First-principles data

SrTa2O6 in Pnma by r2SCAN+rVV10, corrected for spin-orbit coupling => formation energy -3.34 eV/atom
monoclinic BaSnS2 in P21/c by BLYP (remark: it relaxed far from the starting structure) => formation energy -1.39 eV/atom